Q: What does PBE0-D3(BJ)//ωB97X-D3(BJ) give for the product complex of the gas-phase abstraction Si(CH3)3(N(CH3)2) + F → Si(CH3)3(N(CH2)(CH3)) + HF (doublet) (remark: not checked against measurements)?
A: The enthalpy relative to the separated reactants at 298 K is -224.7 kJ mol⁻¹.

Q: What does DFT-r2SCAN give for Bi diffusion by exchange with a vacancy in Al3Ru2 [I4/mmm, #139] (starting from Bi on Ru's site and a vacancy of Ru, whose lowest pair has Bi moved to Al's site) (remark: not checked against measurements; the host rearranges differently round the pair and the lone vacancy)?
A: The impurity–vacancy binding energy (positive if attractive) is 0.74 eV.

Task: estimate the HSE06 on r2SCAN geometries result for a Ga atom (bonded to 4 O; 3.36 Å from the defect) at an O vacancy (charge 0; the missing O was bonded to 3 Ga; nearest metals Ga at 1.4 Å, Ga at 1.8 Å, Ga at 2.2 Å, Ga at 3.4 Å and Ga at 3.4 Å) in amorphous indium gallium oxide with an atomic In:Ga ratio of 1:5 (remark: such values missed their lab check; a learned potential made the glass).
Answer: nuclear quadrupole coupling constant C_Q of ⁷¹Ga 25.3 MHz

Q: What does DFT-HSE06 give for the point defect Hg_{In} in bixbyite indium oxide (charge 0, spin 1/2, on the In site with 6 O at a mean 2.19 Å, about C2 symmetry, nucleus: Hg with 4 O at 2.13 to 2.25 Å, part of the defect, 2.13 Å from the atom with the most spin)?
A: The atomic spin population (Voronoi partitioning) is 0.209 electrons, the local s-channel spin population (PAW-sphere projection) is -0.036 electrons, the local p-channel spin population (PAW-sphere projection) is -0.021 electrons and the atomic d spin population ρd (PAW sphere) is 0.252 electrons.

Q: What does CCSD(T)//ωB97X-D3(BJ) give for the vapor-phase conversion of IrCl(CO)3 into IrHClI(CO)3 via HI oxidative addition (remark: the same calculation in ωB97M-V missed its lab check on transition metals' reaction enthalpies; the path may end in a higher isomer of the product)?
A: The heat of reaction ΔH at 298 K is -72.7 kJ mol⁻¹.

Q: What does r2SCAN+rVV10 give for α-quartz SiO2(0001) with 9.7 F per nm², after adsorbing 2.8 HF per nm² (1.44 nm² cell) (remark: a rebuilt layer, which a real surface needn't reach; from a provisional projection)?
A: The mean ICOHP per F-Si bond, added F with 1 Si neighbors is -9.19 eV and the mean ICOBI per F–Si bond, added F with 1 Si neighbours is 0.68.

Q: What does a mean-field microkinetic model on r2SCAN+rVV10//rev-vdW-DF2 (worse than guessing on published processes) give for W growth on W(110) by thermal ALD, half-cycle A: WCl5, half-cycle B: HCOOH (doses: 10 Pa for 2 s then 100 Pa for 10 s, with 5 s purges) (remark: this model missed its lab check; saturation is unsure, as dense layers rebuild the surface; no growth of W, with solid WO2 favoured; that may be false, as this functional puts deposition too far uphill)?
A: The net per-cycle W growth at 100 °C is 0.00 atoms/nm² and the net per-cycle W growth at 300 °C is 0.00 atoms/nm².

Q: What does BEEF-vdW on rescaled rev-vdW-DF2 geometries give for one antimony atom incorporated substitutionally on the titanium sublattice 4.2 Å beneath the C49-TiSi2(021) surface terminated by silicon (axes a < c < b) (remark: the same calculation in rev-vdW-DF2 missed its lab check on pure metals; the real surface would probably be partly covered by its own adatoms)?
A: The E_form(Sb_Ti) with respect to SbH3(g) − 3/2 H2(g) and solid Ti is 4.56 eV.

Q: What does HSE06 on r2SCAN geometries give for an In atom (bonded to 5 O; to 6 O without the defect; 2.14 Å from the defect) at an O vacancy (charge 0; the missing O was bonded to 4 In; nearest metals In at 1.7 Å, In at 2.1 Å, In at 2.1 Å, In at 2.3 Å and Ga at 3.3 Å) in amorphous 3:2:1 indium-gallium-zinc oxide (remark: such values missed their lab check, which had only other elements; a learned potential made the glass)?
A: The ¹¹⁵In quadrupolar coupling constant C_Q is 237 MHz.

Q: What does HSE06 ΔSCF on r2SCAN+rVV10 geometries give for a surface Zr atom (bonded to 6 O, and to O of the adsorbate; 1.1 Å below the adsorbate-free surface's top heavy atom) beside reacted MeOH (split into CH3O (on Zr) and H (on O)) on bare monoclinic ZrO2(001) (coverage 0.93 per nm²) (remark: its lab check passed, but had no case like this; the surface is metastable, as it has a lower form; other products may be lower; less sure for a transition metal in a compound)?
A: The zirconium 3d5/2 core-electron binding energy shift (ΔCEBE) from the same level in the substrate is 0.35 eV.

Task: estimate the PBEsol on HSE06 geometries result for the S_{C}-S_{C} associate in C (carbon) [Fd-3m, #227] (charge -1, spin 1/2, about Cs symmetry, nucleus: C with 3 C at 1.50 to 1.52 Å and 1 S at 1.78 Å, 1.78 Å from the atom with the most spin, mean of 2 alike).
Answer: carbon-13 contact hyperfine coupling 19.5 MHz, ¹³C anisotropic hyperfine parameter b (A∥ = a + 2b) 3.50 MHz and atomic spin population (Voronoi partitioning) 0.037 electrons

Q: What does r2SCAN ΔSCF on HSE06 geometries give for a Si atom (bonded to 1 O at 1.62 Å and 3 Si at 2.33 to 2.34 Å; bonded to the added O; 9.0 Å into the Si from the interface) at interstitial O (charge 0; 7.9 Å into the Si from the interface) in a stack of SiO2/Si(110) (remark: atoms' shifts narrowly missed their lab check; one small model of the interface; the frozen core made Si's shifts 12% too large in test molecules)?
A: The Si 2p binding energy shift with respect to the average in the interior of defect-free silicon is 0.61 eV.